DFT results

At the r2SCAN-D4/SMD//B3LYP-D4 level, the aqueous cleavage of the Al-O bond of Al(OH)2(H2O)-OSi(OH)3 (a cluster model of a silicate of Al) by HO2⁻ (keeping its O-O bond) (pathway with the entering group first bound to the metal, at 1 M etchant with 3 more explicit waters) (remark: this method missed its lab check; the change with temperature is unreliable; the metal has fewer neighbors than in many solids, so may react far more easily than its film; the metal may hold too few waters; ωB97M-V's barriers on metals are below measured ones; forms with a further bridge, which can be much lower, were left out) shows a log10 of the per-bond transition state theory rate in s⁻¹ at 80 °C in 1 M etchant of 4.4.

According to r2SCAN-D4/SMD//B3LYP-D4, aqueous Ge–Si hydrolysis (cluster: Ge(SiH3)(OH)2-SiH3, model for: SiGe, reagent: H2O, assisting species: NH3) (plus 3 explicit H2O, etchant conc. 1 M, proceeding associatively) (remark: this method missed its lab check; the change with temperature is unreliable; ωB97M-V's barriers for Ge and SiGe are far above those from measured etch rates) has a log10 of the per-bond transition state theory rate in s⁻¹ at 80 °C in 1 M etchant of -3.6.

According to r2SCAN-D4/SMD//B3LYP-D4, the aqueous cleavage of the Ge-N bond of Ge(OH)3-NH2 (a cluster model of the oxidised surface of a nitride of Ge) by H3PO4 (3 further explicit waters, etchant at 1 mol/L, associative path) (remark: this method missed its lab check; the change with temperature is unreliable) has a log10 of the per-bond transition state theory rate in s⁻¹ at 80 °C in 1 M etchant of 6.1 and a log10 of the per-bond transition state theory rate in s⁻¹ at 160 °C in 1 M etchant of 7.5.

According to r2SCAN-D4/SMD//B3LYP-D4, the aqueous cleavage of the Si-O bond of Si(OH)3-OH by two HF (associative reaction path, 1 M etchant as a preformed complex, 3 added explicit waters) (remark: this method missed its lab check; the change with temperature is unreliable) has a log10 of the reaction rate per bond in 1/s from the Eyring equation at 80 °C with the preassociated etchant complex at 1 M of 3.9.

According to PBE0-D3(BJ)/SMD//B3LYP-D4, the cleavage of the Si-Si bond in the silicon model cluster SiH(SiH3)2-SiH3 by HF assisted by a second HF in water (associative reaction path, 1 M etchant as a preformed complex, 3 added explicit waters) (remark: this method missed its lab check; the change with temperature is unreliable) has a log10 of the reaction rate per bond in 1/s from the Eyring equation at 80 °C with the preassociated etchant complex at 1 M of -9.2.

According to PBE0-D3(BJ)/SMD//B3LYP-D4, Si-N bond breaking by H3PO4(aq) in SiBN modeled as a Si(NH2)3-NHBH2 cluster (plus 3 explicit H2O, etchant conc. 1 M, proceeding associatively) (remark: this method missed its lab check; the change with temperature is unreliable; probably overstates the barrier, as another protonated group would leave first; ωB97M-V's Si-N barriers are far below those from measured etch rates) has a log10 of the per-bond transition state theory rate in s⁻¹ at 80 °C in 1 M etchant of -1.7 and a log10 of the per-bond transition state theory rate in s⁻¹ at 160 °C in 1 M etchant of 1.0.

According to PBE0-D3(BJ)/SMD//B3LYP-D4, the aqueous Si-Si cleavage reaction between H3PO4 and the Si(OH)3-SiH3 cluster model of silicon (plus 3 explicit H2O, etchant conc. 1 M, proceeding associatively) (remark: this method missed its lab check; the change with temperature is unreliable) has a log10 of the per-bond transition state theory rate in s⁻¹ at 80 °C in 1 M etchant of -2.8 and a log10 of the per-bond transition state theory rate in s⁻¹ at 160 °C in 1 M etchant of -1.9.

According to PBE0-D3(BJ)/SMD//B3LYP-D4, the aqueous cleavage of the Si-O bond of Si(OH)3-OSi(OH)F2 (a cluster model of SiO2) by HF (3 further explicit waters, etchant at 1 mol/L, associative path) (remark: this method missed its lab check; the change with temperature is unreliable) has a log10 of the per-bond transition state theory rate in s⁻¹ at 80 °C in 1 M etchant of 5.7.

According to r2SCAN-D4/SMD//B3LYP-D4, the silicon nitride wet-etch step in which aqueous F⁻ with NH4⁺ breaks the Si-N bond of the model cluster Si(NHSiH3)2F-NHSiH3 (associative reaction path, 1 M etchant as a preformed complex, 3 added explicit waters) (remark: this method missed its lab check; the change with temperature is unreliable; ωB97M-V's Si-N barriers are far below those from measured etch rates) has a log10 of the reaction rate per bond in 1/s from the Eyring equation at 80 °C with the preassociated etchant complex at 1 M of 5.5.

At the ωB97M-V/C-PCM//B3LYP-D4 level, the aqueous oxidation of the Si-H bond of Si(GeH3)F2-H (a cluster model of SiGe) by peracetic acid (3 further explicit waters, etchant at 1 mol/L, multistep oxidation) (remark: this method missed its lab check; the change with temperature is unreliable) shows a log10 of the per-bond transition state theory rate in s⁻¹ at 80 °C in 1 M etchant of -2.0.

According to ωB97M-V/C-PCM//B3LYP-D4, aqueous-phase scission of the silicon–oxygen bond in Si(OH)F2-OSiH3 (a molecular model for SiO2) by the OH⁻ ion (plus 3 explicit H2O, etchant conc. 1 M, proceeding associatively) (remark: this method missed its lab check; the change with temperature is unreliable) has a log10 of the per-bond transition state theory rate in s⁻¹ at 80 °C in 1 M etchant of 4.4.

According to r2SCAN-D4/SMD//B3LYP-D4, the H3PO4-aided reaction of Si(NH2)3-NHSiH3 (SiN cluster model) with liquid water to break the Si-N bond (plus 3 explicit H2O, etchant conc. 1 M, proceeding associatively) (remark: this method missed its lab check; the change with temperature is unreliable; probably overstates the barrier, as another protonated group would leave first; ωB97M-V's Si-N barriers are far below those from measured etch rates) has a log10 of the per-bond transition state theory rate in s⁻¹ at 80 °C in 1 M etchant of 1.8 and a log10 of the per-bond transition state theory rate in s⁻¹ at 160 °C in 1 M etchant of 4.0.